hexagonal tungsten carbide [P-6m2], WC-type, [0001] tension under a constant hydrostatic pressure of 4 GPa, other stress components relaxed, stress and strain relative to the hydrostatic state; PBEsol (remark: not checked against measurements; in r2SCAN an instability sets in before the peak); ideal strength in tension (first peak of the true stress vs. strain curve): 113.2 GPa; engineering strain corresponding to the ideal tensile strength: 30 %
tungsten [Im-3m], ordered alloy with Sb substituting for 1 of 16 W atoms, W15Sb (Pm-3m), neutral cell, [100] uniaxial tension with lateral and shear stresses relaxed; RPBE (remark: not checked against measurements; earlier instabilities weren't tested); ideal strength in tension (first peak of the true stress vs. strain curve): 20.8 GPa; engineering strain corresponding to the ideal tensile strength: 15 %; change in ideal tensile strength relative to the pure host: -24.0 %
BAs [F-43m], under a constant hydrostatic pressure of 4 GPa, in tension along [100], other stresses relaxed, stress and strain counted from the hydrostatic state; RPBE (remark: not checked against measurements); ideal strength in tension (first peak of the true stress vs. strain curve): 51.1 GPa; engineering strain corresponding to the ideal tensile strength: 32.5 %
orthorhombic platinum silicide [Pnma], isostructural with MnP, axes chosen so that b < a < c, pulled parallel to [100], only the axial stress nonzero; r2SCAN (remark: this method missed its lab check; in r2SCAN the structure is unstable, or nearly so, even before it's strained; earlier instabilities weren't tested); ideal strength in tension (first peak of the true stress vs. strain curve): 9.85 GPa
cubic indium(III) oxide [Ia-3], bixbyite (Ia-3), pulled along [110], other stress components allowed to relax; r2SCAN (remark: this method missed its lab check; earlier instabilities weren't tested); ideal strength in tension (first peak of the true stress vs. strain curve): 16.6 GPa
cubic aluminum antimonide [F-43m], under [110] uniaxial tensile stress; RPBE (remark: the same calculation in r2SCAN missed its lab check); ideal strength in tension (first peak of the true stress vs. strain curve): 9.23 GPa
indium(III) phosphide [F-43m], ordered alloy with As substituting for 1 of 8 P atoms, In8P7As (F-43m), uncharged cell, stretched in the [111] direction with all other strains free to relax; RPBE (remark: not checked against measurements; earlier instabilities weren't tested); ideal strength in tension (first peak of the true stress vs. strain curve): 8.97 GPa; engineering strain corresponding to the ideal tensile strength: 15 %; change in ideal tensile strength relative to the pure host: -3.5 %
perfect crystal of CsCl-type RhAl, pulled normal to (111) at 0 K with the lateral lattice held and no shear, in its smallest cell, which allows no slip; r2SCAN (remark: not checked against measurements); ideal tensile strength (maximum normal stress): 31.2 GPa
copper [Fm-3m], ordered alloy with Ta substituting for 1 of 16 Cu atoms, neutral Cu15Ta cell of space group Im-3m, uniaxial tension along [110], other stress components relaxed; RPBE (remark: not checked against measurements; earlier instabilities weren't tested); ideal strength in tension (first peak of the true stress vs. strain curve): 3.61 GPa; engineering strain corresponding to the ideal tensile strength: 6.2 %; change in ideal tensile strength relative to the pure host: -18.4 %
germanium [Fd-3m], ordered alloy with Se substituting for 1 of 16 Ge atoms, Ge15Se (F-43m), uncharged cell, stretched in the [111] direction with all other strains free to relax; HSE06 on r2SCAN geometries (remark: not checked against measurements; a rough estimate, from a coarse k-mesh; earlier instabilities weren't tested); tensile σ_ideal (estimated at r2SCAN ε_peak): 10.7 GPa
cubic zirconium mononitride [Fm-3m], relaxed [100] tensile loading at a fixed hydrostatic pressure of 4 GPa, with the pressurized crystal as the stress and strain reference; PBEsol (remark: not checked against measurements; in r2SCAN an instability sets in before the peak); ideal strength in tension (first peak of the true stress vs. strain curve): 34.6 GPa; engineering strain corresponding to the ideal tensile strength: 12.5 %
tetragonal tantalum trialuminide [I4/mmm], D0_22, constant P = 4 GPa, tension ∥ [100], other stress components relaxed, stress and strain relative to the hydrostatically compressed cell; PBEsol (remark: not checked against measurements; in r2SCAN an instability sets in before the peak); ideal strength in tension (first peak of the true stress vs. strain curve): 22.2 GPa; engineering strain corresponding to the ideal tensile strength: 13.8 %
cubic cobalt [Fm-3m], under [100] uniaxial tensile stress; PBEsol (remark: this method missed its lab check; in PBEsol an instability sets in before the peak); ideal strength in tension (first peak of the true stress vs. strain curve): 41.0 GPa; ratio of theoretical strength to Young's modulus (σ_th/E): 0.204
hexagonal silicon [P6_3/mmc], hexagonal-diamond structure, in tension along [10-10], other stresses relaxed; RPBE (remark: the same calculation in r2SCAN missed its lab check); ideal strength in tension (first peak of the true stress vs. strain curve): 18.8 GPa
hexagonal rhenium [P6_3/mmc], under [10-10] uniaxial tensile stress; PBEsol (remark: the same calculation in r2SCAN missed its lab check; in r2SCAN the structure is unstable, or nearly so, even before it's strained; earlier instabilities weren't tested); ideal strength in tension (first peak of the true stress vs. strain curve): 48.5 GPa
tetragonal zirconium trialuminide [I4/mmm], D0₂₃, [001] tension, lattice free to relax in all other stress components; r2SCAN (remark: this method missed its lab check; in r2SCAN an instability sets in before the peak); ideal strength in tension (first peak of the true stress vs. strain curve): 21.3 GPa; ratio of theoretical strength to Young's modulus (σ_th/E): 0.102